Computed values

Within r²SCAN with spin–orbit coupling, Ag1 Al1 As2 K2 (Ibam, no. 72) is found to have a magnitude of the valence-band spin splitting of 0.00 meV, a valence-band spin-splitting coefficient α of 0.00 eV Å, a magnitude of the conduction-band spin splitting of 0.00 meV and a conduction-band spin-splitting coefficient α of 0.00 eV Å. Hf3Au5 (P4/mmm) was studied in DFT (r2SCAN), where its resistivity–mean free path product along the worst axis equals 53.7 ×10⁻¹⁶ Ω m² and its transport spin polarisation equals -5 %. C6H4O2NBr (P-1, no. 2) was studied in r²SCAN+rVV10, where its hole effective mass mh* at 4° to the [11−1] axis equals 1.2 m_0 and its hole effective mass mh* at 13° to the [1−1−1] axis equals 5.6 m_0. Al7 Cu2 La1 Y2 (R-3m, no. 166) was studied in DFT (r2SCAN), where its unscreened plasma energy of the conduction electrons equals 3.78 eV, its lowest bare plasma energy over all polarisations equals 3.40 eV, its first (lowest) plasmon energy equals 14.26 eV, its solar absorptivity of the opaque material equals 41 %, its fraction of daylight transmitted by a 10-nm-thick film equals 16 % and its spectral width of the hyperbolic regime equals 0.00 eV. Within DFT (r2SCAN), Ga2 Ge2 Sr1 (Pnma, no. 62) is found to have an imaginary part of the interband dielectric function at 0.5 eV of 14, an imaginary part of the interband dielectric function at 0.75 eV of 7.8, an imaginary part of the interband dielectric function at 1 eV of 9.4, an imaginary part of the interband dielectric function at 1.25 eV of 11, an imaginary part of the interband dielectric function at 1.5 eV of 14 and an imaginary part of the interband dielectric function at 2 eV of 25. H2 Se1 Zr1 (R3m, no. 160) was studied in DFT (r2SCAN), where its mh (∥ ab) equals 0.46 m_0 and its c-axis hole mass mh,c equals 1.6 m_0. Mg1 Pt2 Y1 Zn2 (P-3m1, no. 164) was studied in DFT (r2SCAN), where its reflection dip wavelength λ_dip equals 440 nm and its reflectance at the dip equals 45 %. Within DFT (r2SCAN), Ir2 Ni1 Zn1 (C2/m, no. 12) is found to have a volume-normalized absorption cross section of a small nanosphere in water (400–700 nm) of 14 μm²/μm³ and a volume-normalized absorption cross section of a small nanosphere in water (700–1350 nm) of 3.3 μm²/μm³.